Computed values

Si(100)-(2×1), with one H on each dimer atom, after replacing 6.8 H per nm² by I, 1.18 nm² cell by rev-vdW-DF2//r2SCAN+rVV10 (remark: r2SCAN+rVV10 missed its lab check on level shifts) → modification-induced vacuum level shift, measured against the potential deep inside the slab 0.43 eV
gaseous P(OH)2⁻, triplet, in loosely held pieces, anion of: dihydroxophosphorus by ωB97X-D3(BJ) (remark: a ground state's spin is unsure) → shortest P–O distance 1.544 angstrom
isolated system of one neutral scandium atom and one neutral iridium atom, lowest electronic state found, unrestricted calculation by scalar-relativistic ωB97M-V (remark: unlike r2SCAN's) → difference between the numbers of majority- and minority-spin electrons at 0.3 Å 2
trigonal Nb2N (diniobium nitride) in P-31m, Ni_{i} by optB86b-vdW on r2SCAN geometries (remark: not checked against measurements) → impurity formation energy of Ni with μ_Ni = E_bulk(Ni) 2.96 eV
hydroxylated beta-Ga2O3 (010) surface with 5.8 terminal and 5.8 bridging OH groups per square nanometre, reaction O-H* + SnMe(NMe2)3 → O-SnMe(NMe2)2* + HNMe2 (first ligand exchange), 1.37 nm² supercell by r2SCAN+rVV10 → length of the newly formed Sn-O bond in the product 2.26 angstrom
cubic yttrium oxide in Ia-3, Al_{Y}, lowest-energy structure taken separately for each charge by HSE06 (remark: the supercell may bias an open shell's anisotropy; not checked against measurements) → algebraically smallest eigenvalue of P_ij, the elastic dipole tensor, in the +1 charge state with E_F at the valence-band edge (positive if the crystal expands) -12.4 eV, elastic dipole P_mid (intermediate eigenvalue, positive for outward expansion of the crystal), charge +1, E_F = VBM -11.1 eV, elastic dipole tensor, max. principal value (q = +1, E_F at VBM, > 0 for expansion) -8.0 eV
Al in place of Zr at the 180° domain wall on (010) in polar orthorhombic (Pca21) ZrO2, with the tetragonal pattern kept and the polar layers in register, charge -1, defect at (0, 0, 0) of the non-polar parent's cell, one defect per 54 Å² of wall, wall moving with oxygen staying in its cation tetrahedron by r2SCAN+rVV10 (remark: not checked against measurements) → energy barrier for moving the defect-free domain wall over the same wall area 0.096 eV
reaction Rh(CH3CH(CH2)CH3)F2* → Rh(CH3CH(CH2)CH3)F* + F* on Al/Rh-terminated RhAl(110) by r2SCAN+rVV10//rev-vdW-DF2 (remark: the same calculation in rev-vdW-DF2 missed its lab check; further bonds break past the saddle) → reaction barrier measured from the adsorbed reactant 0.70 eV